Simulation summary

CuInZr in P63mc; HSE; volume 19.1 Å³/atom